Relaxed structures from a DFT study of an Al vacancy near the interface of Si3N4 on the polar faces of Al0.25Ga0.75N

They can include metastable forms and reference structures, such as a clean host or a free molecule. Learned potentials proposed many of the starting structures, and made any amorphous part.

A periodic cell (Al39Ga110H42N292Si100, charge +1), relaxed in HSE06:
583
Lattice="11.0371 11.4701 0 -11.9201 11.4701 0 -0.3003 -0.2072 23.7841" pbc="T T T"
H -4.182 10.316 0.017
H 7.264 10.32 0.016
N 0.039 6.636 0.529
N -1.723 12.674 0.473
N 9.756 12.675 0.47
N -0.403 18.102 0.531
N -2.306 4.413 0.673
N -2.747 15.881 0.676
N 0.749 3.527 0.832
N 2.122 8.906 0.842
N -0.916 9.686 0.824
N -7.172 11.079 0.768
N 4.304 11.079 0.769
N -4.927 13.454 0.797
N 6.547 13.454 0.799
N -8.088 14.188 0.827
N 3.389 14.187 0.83
N 0.308 14.995 0.835
N -5.831 16.501 0.759
N 5.647 16.5 0.761
N 1.68 20.372 0.841
N -1.358 21.153 0.821
N -3.174 7.376 0.916
N -6.233 8.042 0.909
N 5.243 8.046 0.911
N -3.618 18.846 0.915
N 3.1 5.814 0.957
N -4.007 10.422 1.004
N 7.463 10.423 0.999
N -10.284 11.89 0.974
N 1.193 11.89 0.958
N 2.658 17.278 0.963
Ga -3.175 13.971 1.239
Ga 8.298 13.975 1.233
Al 0.402 1.685 1.35
Ga -1.34 7.863 1.327
Al -2.227 10.973 1.315
Al 9.244 10.971 1.3
Ga -1.782 19.327 1.323
Ga 2.579 4.102 1.442
Ga -0.529 4.881 1.383
Ga -3.647 5.577 1.436
Al 4.764 6.274 1.447
Ga 1.786 7.058 1.367
Al 0.837 10.194 1.42
Ga -5.378 11.747 1.415
Ga 6.092 11.749 1.42
Ga -8.552 12.368 1.427
Ga 2.92 12.367 1.432
Al -0.038 13.152 1.354
Ga -6.23 14.666 1.387
Ga 5.242 14.666 1.392
Ga -0.969 16.344 1.391
Ga -4.087 17.046 1.436
Al 4.322 17.74 1.449
Ga 1.344 18.52 1.366
Al 0.395 21.659 1.417
Ga -4.491 8.634 1.541
Ga 6.986 8.634 1.54
Ga -7.576 9.329 1.482
Ga 3.899 9.333 1.492
Ga 2.135 15.566 1.453
N -2.693 2.524 3.244
N -2.252 10.942 3.233
N 9.22 10.939 3.219
N 0.353 1.764 3.273
N -0.519 4.857 3.298
N -1.379 7.847 3.289
N 0.86 10.08 3.328
N -0.086 13.231 3.271
N -3.129 13.99 3.251
N -6.255 14.798 3.348
N -0.958 16.32 3.306
N -1.82 19.311 3.285
N 0.417 21.546 3.331
N 2.576 4.064 3.39
N -3.655 5.552 3.362
N -6.653 6.332 3.372
N 4.827 6.335 3.37
N 1.731 7.119 3.366
N 6.948 8.617 3.449
N -7.579 9.321 3.409
N 3.896 9.326 3.418
N -5.39 11.679 3.365
N 6.082 11.68 3.369
N -8.425 12.43 3.383
N 3.05 12.429 3.38
N 5.216 14.797 3.353
N 2.131 15.527 3.402
N -4.095 17.022 3.362
N 1.289 18.582 3.365
N -4.531 8.617 3.45
Ga 0.803 3.54 3.939
Ga -2.278 4.293 3.941
Al 3.041 5.838 3.908
Ga -0.933 9.653 3.926
Ga -10.236 11.921 3.881
Ga 1.243 11.922 3.91
Ga -1.823 12.717 3.937
Ga 9.641 12.714 3.916
Ga -4.922 13.487 3.92
Ga 6.551 13.489 3.918
Ga -2.718 15.76 3.945
Al 2.599 17.3 3.912
Ga -1.387 21.117 3.908
Ga -0.035 6.617 3.984
Ga -3.148 7.346 3.972
Al -6.262 8.079 4.009
Al 5.214 8.084 4.008
Al 2.138 8.86 3.992
Ga -4.023 10.438 3.964
Ga 7.448 10.438 3.962
Ga -7.126 11.138 4.014
Ga 4.341 11.148 4.03
Ga -8.014 14.24 3.965
Ga 3.459 14.228 3.983
Ga 0.359 14.994 3.96
Al -5.831 16.532 3.967
Al 5.646 16.529 3.969
Ga -0.477 18.08 3.987
Ga -3.592 18.815 3.971
Al 1.703 20.319 3.979
N 2.999 5.851 5.842
N 2.558 17.314 5.844
N -1.398 1.226 5.87
N 0.779 3.564 5.895
N -2.227 4.302 5.896
N -5.372 5.046 5.857
N -0.032 6.568 5.936
N -3.144 7.363 5.91
N -6.286 8.131 5.892
N 5.192 8.135 5.89
N -9.306 8.849 5.881
N 2.164 8.858 5.895
N -0.944 9.656 5.878
N -4.056 10.457 5.919
N 7.42 10.459 5.919
N -10.229 11.935 5.898
N 1.25 11.936 5.887
N -1.825 12.702 5.891
N -4.936 13.431 5.899
N 6.542 13.432 5.895
N -8.024 14.237 5.907
N 3.451 14.223 5.926
N 0.331 15.018 5.917
N -2.67 15.774 5.898
N -5.813 16.519 5.855
N -0.474 18.035 5.942
N -3.586 18.835 5.91
N -1.398 21.123 5.861
N -7.106 11.123 5.967
N 4.367 11.134 5.983
Ga 0.37 1.755 6.471
Ga -2.726 2.503 6.499
Ga 2.572 4.062 6.505
Al -0.498 4.814 6.509
Ga -3.607 5.562 6.491
Ga -6.706 6.32 6.51
Ga 4.775 6.327 6.506
Al 1.721 7.103 6.482
Ga -1.368 7.882 6.527
Ga -4.502 8.646 6.5
Ga 6.974 8.648 6.498
Al -7.582 9.364 6.514
Al 3.893 9.37 6.518
Ga -10.652 10.136 6.473
Ga 0.83 10.152 6.542
Ga -2.267 10.921 6.538
Ga 9.206 10.918 6.531
Al -5.37 11.685 6.525
Al 6.102 11.688 6.525
Ga -8.456 12.44 6.488
Ga -3.159 13.972 6.508
Ga -6.25 14.737 6.524
Ga 5.222 14.732 6.526
Ga 2.125 15.522 6.515
Al -0.939 16.275 6.519
Ga -4.046 17.032 6.49
Al 1.282 18.562 6.485
Ga -1.811 19.346 6.528
Ga 3.008 12.438 6.558
Ga -0.058 13.211 6.552
N 0.198 1.924 8.41
N -2.745 2.512 8.449
N -0.494 4.816 8.411
N -3.654 5.558 8.429
N 1.725 7.105 8.376
N -4.533 8.628 8.447
N 6.944 8.63 8.445
N -7.555 9.327 8.417
N 3.922 9.334 8.41
N -5.373 11.685 8.437
N 6.091 11.69 8.433
N -8.215 12.56 8.418
N -0.93 16.263 8.417
N -4.088 17.03 8.428
N 1.29 18.552 8.382
N 0.326 21.384 8.421
N 2.618 4.025 8.48
N -6.652 6.316 8.474
N 4.83 6.324 8.47
N -1.378 7.922 8.47
N 0.844 10.196 8.517
N -2.264 10.92 8.49
N 9.204 10.916 8.495
N 2.979 12.473 8.522
N -0.027 13.174 8.524
N -3.164 13.976 8.452
N -6.273 14.775 8.488
N 5.181 14.76 8.487
N 2.166 15.475 8.478
N -1.82 19.379 8.475
Ga -2.285 4.319 9.024
Al -5.373 5.034 9.049
Ga -0.041 6.629 9.021
Ga -3.165 7.362 9.014
Al -6.247 8.082 9.032
Al 5.221 8.098 9.026
Ga -2.721 15.783 9.026
Al -5.803 16.522 9.049
Ga -0.481 18.07 9.026
Ga -3.615 18.829 9.015
Ga -1.465 1.224 9.124
Ga 0.861 3.598 9.144
Ga 3.028 5.844 9.087
Ga -9.283 8.813 9.146
Ga 2.154 8.869 9.106
Ga -4.038 10.404 9.084
Ga 7.409 10.409 9.085
Ga -7.134 11.097 9.092
Ga 4.305 11.137 9.061
Ga -1.832 12.71 9.107
Ga -4.935 13.474 9.091
Ga 6.516 13.474 9.09
Al 3.451 14.228 9.1
Al -7.995 14.306 9.134
Ga 0.399 14.986 9.128
Ga 2.587 17.27 9.091
Ga -0.918 9.702 9.19
Al 1.274 11.928 9.164
Ga -1.416 21.158 9.233
N -2.283 4.313 10.948
N -5.35 5 10.944
N -0.018 6.651 10.945
N -3.136 7.38 10.923
N -6.272 8.09 10.921
N 5.212 8.09 10.914
N -5.792 16.478 10.942
N -3.579 18.854 10.922
N 2.965 5.848 11.035
N -4.044 10.406 11.045
N 7.433 10.415 11.049
N 4.266 11.049 11.002
N -7.226 11.053 11.025
N -1.854 12.766 11.05
N -8.019 14.24 11.023
N 3.46 14.236 11.001
N -2.727 15.786 10.95
N 2.526 17.309 11.037
N -0.458 18.111 10.95
N -1.413 1.293 11.06
N 0.82 3.516 11.122
N -9.301 8.807 11.102
N 2.178 8.812 11.074
N 1.245 11.923 11.087
N -4.885 13.452 11.061
N 6.594 13.453 11.061
N 0.377 14.968 11.125
N -0.922 9.759 11.21
N -1.363 21.225 11.231
Ga -0.523 4.888 11.528
N -10.228 11.936 11.528
Ga -0.953 16.331 11.528
Al 0.321 1.759 11.623
Al -2.705 2.587 11.579
Ga -3.62 5.622 11.584
Ga -6.695 6.269 11.563
Ga 4.785 6.28 11.56
Ga -1.384 7.908 11.605
Ga -4.495 8.593 11.57
Ga 6.981 8.597 11.568
Al -7.549 9.26 11.637
Al 3.925 9.269 11.602
Ga -5.437 11.635 11.597
Ga 6.02 11.639 11.594
Al -0.089 13.179 11.645
Al -3.132 14.051 11.577
Ga -6.234 14.714 11.648
Ga 5.222 14.701 11.633
Ga -4.058 17.092 11.585
Ga -1.827 19.355 11.61
Al 1.668 7.082 11.676
Ga 3.031 12.437 11.704
Al 1.229 18.525 11.687
Ga 2.607 4.077 11.798
Ga -2.346 11.031 11.763
Ga 9.123 11.021 11.786
Ga -8.379 12.459 11.774
Ga 2.16 15.523 11.786
Ga 0.942 10.121 11.868
Ga -10.552 10.05 11.972
H 0.365 1.45 13.214
H -0.207 12.977 13.222
H 3.269 12.589 13.285
N -2.512 2.937 13.381
N -5.819 11.457 13.418
N 5.659 11.494 13.426
H -8.008 12.672 13.361
N -2.984 14.417 13.382
N -0.676 5.197 13.453
N -3.397 5.758 13.496
N -6.469 6.093 13.457
N 5.007 6.11 13.455
N 1.389 7.158 13.546
N -1.492 7.807 13.495
N -4.503 8.261 13.453
N 6.978 8.279 13.453
N -1.129 16.664 13.454
N -3.844 17.24 13.496
N -1.931 19.279 13.499
N -7.427 8.671 13.573
N 4.054 8.693 13.553
N 0.948 18.606 13.556
N 2.956 4.278 13.663
N -6.335 14.625 13.725
N 5.129 14.605 13.734
N 2.503 15.745 13.661
N 1.569 9.833 13.813
N -2.901 11.473 13.807
N 8.588 11.467 13.812
H -0.01 4.532 13.874
Si -2.318 4.561 13.931
H 4.258 9.625 13.945
N -9.911 9.789 13.862
Si -2.773 16.034 13.932
H -0.466 15.997 13.879
Si -3.086 7.402 14.011
Si 5.485 7.62 14.044
H -7.222 9.597 13.979
H -5.368 14.867 13.961
H 6.096 14.865 13.952
Si -3.529 18.88 14.013
Si -0.215 6.841 14.117
Si -5.989 7.599 14.051
Si -0.663 18.299 14.122
Si -7.36 16.126 14.216
Si 4.102 16.115 14.221
H 0.471 2.633 14.328
Si 2.38 8.35 14.315
H 0.005 14.117 14.309
Si 1.942 19.78 14.344
H -2.159 10.987 14.361
H 9.32 10.974 14.373
Si -6.353 12.8 14.418
Si -4.524 11.191 14.493
Si 6.957 11.192 14.492
Si 5.169 12.822 14.458
Si -3.092 13.197 14.566
Si 8.406 13.196 14.573
N 0.563 3.39 15.009
N 0.107 14.858 15.011
Si 2.183 3.906 15.131
Si -10.576 10.588 15.144
Si 0.895 10.607 15.11
N -4.679 12.856 15.129
N 6.828 12.86 15.148
Si 1.727 15.373 15.129
N -10.392 12.266 15.38
N 1.082 12.278 15.379
N -0.808 10.653 15.529
N -1.243 22.113 15.549
N -2.27 4.307 15.595
N -2.721 15.787 15.598
N -3.018 7.849 15.715
N -8.547 14.207 15.705
N 2.926 14.214 15.707
N -3.46 19.326 15.717
N -1.365 1.834 15.762
N -5.791 7.648 15.76
N 5.685 7.659 15.754
N -4.892 10.175 15.79
N 6.588 10.183 15.79
N -7.268 11.927 15.767
N 4.22 11.947 15.769
N -1.829 13.308 15.764
N -0.389 6.786 15.866
N -7.22 16.304 15.947
N -0.833 18.257 15.871
Si -0.854 3.456 16.029
N -8.672 8.031 16.027
N 2.805 8.049 16.004
Si -1.31 14.928 16.027
N 4.253 16.307 15.95
Si -0.093 0.8 16.149
Si -0.544 12.28 16.134
Si -8.893 12.647 16.148
Si 2.58 12.653 16.144
H -2.441 5.093 16.207
H -2.887 16.575 16.207
N 1.946 5.254 16.254
Si -4.445 8.587 16.294
Si 7.031 8.592 16.294
N 1.498 16.721 16.257
Si -1.675 7.58 16.75
Si 4.368 7.934 16.747
N 1.279 10.023 16.746
Si -7.102 7.924 16.76
N -10.192 10.021 16.775
Si -6.211 10.864 16.778
Si 5.268 10.871 16.78
Si -7.386 14.813 16.841
Si 4.087 14.816 16.845
Si -2.119 19.052 16.754
H -5.518 13.512 16.914
H 5.972 13.532 16.933
Si 0.49 5.752 17.008
Si 0.043 17.217 17.012
Si 3.44 5.396 17.058
Si -0.371 10.201 17.149
Si 2.991 16.865 17.061
Si -0.808 21.666 17.172
Si 2.505 9.166 17.446
N -7.236 9.571 17.383
N 4.238 9.581 17.375
N -0.408 4.213 17.468
Si -8.966 9.154 17.464
N -0.859 15.683 17.469
N -6.236 13.822 17.574
N 5.243 13.833 17.582
H -4.668 6.05 17.697
H -5.111 17.524 17.698
N -1.183 8.915 17.787
N -9.333 12.831 17.789
N 2.147 12.828 17.788
N -1.626 20.382 17.799
N -0.145 0.315 17.869
N -2.077 6.428 17.942
N -0.591 11.786 17.858
N -2.521 17.901 17.947
N 4.052 6.707 17.951
N -4.399 8.768 18.008
N 7.077 8.773 18.008
N -5.079 11.59 18.031
N 6.398 11.595 18.034
N 3.612 18.169 17.96
N 3.496 4.006 18.058
N 3.049 15.477 18.063
H -9.88 12.091 18.2
H 1.584 12.094 18.188
N 0.602 6.749 18.438
N 0.16 18.216 18.444
H -3.179 13.615 18.527
H 8.284 13.62 18.566
Si -3.548 5.995 18.651
Si -4.114 10.361 18.731
Si 7.363 10.365 18.733
Si -3.992 17.465 18.654
Si -9.248 14.205 18.797
Si 2.231 14.2 18.799
Si -1.417 3.893 18.907
Si -1.862 15.361 18.909
N -1.828 2.212 18.979
Si -6.017 12.751 19.008
Si 5.456 12.754 19.013
N -2.273 13.68 18.98
N -3.123 4.431 19.201
Si -0.911 6.516 19.228
N -9.368 8.841 19.195
N 2.108 8.848 19.182
N -3.567 15.902 19.201
Si -1.354 17.984 19.232
Si -1.118 0.687 19.282
Si -1.559 12.156 19.276
N -2.505 10.673 19.353
N 8.973 10.675 19.357
Si -1.373 9.299 19.486
Si -1.818 20.767 19.498
Si -4.98 8.125 19.571
Si 6.498 8.128 19.57
Si 4.271 6.283 19.672
Si 3.83 17.748 19.679
N 1.299 3.033 19.825
Si 1.602 7.268 19.785
N -6.942 11.407 19.811
N 4.537 11.406 19.812
N 0.861 14.501 19.828
Si 1.159 18.732 19.793
N -0.546 4.982 19.931
N -0.989 16.448 19.934
N -8.109 13.767 19.981
N 3.378 13.762 19.975
N -6.499 16.379 20.027
N 4.981 16.377 20.031
N 2.561 5.863 20.123
N -3.982 6.861 20.101
N -6.586 7.927 20.125
N 4.891 7.929 20.12
N 2.12 17.329 20.131
N -4.426 18.334 20.102
N -1.585 7.777 20.168
N -4.841 9.755 20.17
N 6.638 9.755 20.172
N -5.527 13.957 20.221
N 5.957 13.956 20.227
N -2.026 19.243 20.176
Si -4.376 4.058 20.295
Si -4.817 15.526 20.294
N -0.028 9.891 20.436
Si -9.761 10.063 20.429
Si 1.717 10.065 20.422
N -9.783 11.789 20.359
N 1.695 11.791 20.359
N -0.47 21.361 20.443
Si 1.126 4.662 20.467
Si 0.684 16.128 20.47
Si -7.028 14.84 20.61
Si 4.453 14.837 20.613
Si -6.695 9.742 20.653
Si 4.782 9.743 20.653
Si -8.15 12.204 20.653
Si 3.328 12.202 20.654
Si 1.128 1.601 20.905
Si 0.685 13.07 20.907
N -0.49 0.936 21
H -0.386 10.703 20.953
N -0.933 12.406 20.998
H -0.825 22.176 20.956
Si -2.788 7.376 21.319
H 0.149 8.224 21.345
Si -3.232 18.844 21.322
N 0.695 7.364 21.396
N 0.253 18.832 21.403
H -0.294 19.691 21.351
N -8.338 9.891 21.522
N 3.139 9.891 21.518
Si -4.217 10.092 21.767
Si 7.261 10.092 21.769
N -4.134 4.326 22.033
N -3.546 11.746 22.02
N 7.932 11.747 22.02
N -4.576 15.793 22.032
N 0.773 4.83 22.181
N -1.935 6.031 22.21
N -3.281 8.742 22.176
N 8.198 8.742 22.178
N 0.33 16.298 22.183
N -2.379 17.498 22.214
N 5.53 10.15 22.256
N -5.947 10.151 22.255
H -4.353 12.296 22.332
H 7.125 12.297 22.329
N -7.854 12.413 22.331
N 3.623 12.412 22.331
N -7.414 15.117 22.266
N 4.063 15.114 22.268
Si -1.669 1.257 22.374
N 1.664 2.297 22.395
N -1.373 3.036 22.38
H -6.021 6.141 22.392
H 5.462 6.143 22.389
Si -2.11 12.725 22.374
N 1.223 13.766 22.396
N -1.815 14.504 22.382
Si -0.169 6.241 22.488
Si -0.613 17.707 22.491
Si -2.524 4.408 22.684
Si -2.965 15.874 22.686
Si -7.426 10.831 22.802
Si 4.05 10.83 22.803
Si -6.159 16.224 22.787
Si 5.318 16.222 22.789
Si 0.365 3.351 22.891
Si -8.5 13.885 22.89
Si 2.976 13.883 22.893
Si -0.077 14.818 22.895
H 1.891 8.689 23.606
H -1.263 9.462 23.586
H 1.446 20.152 23.605
H -1.704 20.925 23.582
H -3.529 7.335 23.691
H -6.499 7.884 23.674
H 4.973 7.893 23.676
H -3.973 18.804 23.691
